Calculated properties

amorphous oxide of In and Zn in the atomic ratio 2:1, O atom (neighbours In at 2.11 Å (which has 6 O), In at 2.11 Å (4 O), In at 2.12 Å (5 O), In at 2.44 Å (6 O); 2.63 Å from the defect) at interstitial H (charge -1; as H on metal; nearest metals In at 1.8 Å, In at 1.9 Å, In at 3.0 Å, In at 3.4 Å and Zn at 3.7 Å) by HSE06 on r²SCAN geometries (remark: such values missed their lab check; a learned potential made the glass; usually not the lowest form at this charge; includes a lasting rearrangement of the glass) -> quadrupole coupling C_Q of ¹⁷O 3.45 MHz, field-gradient asymmetry η 0.48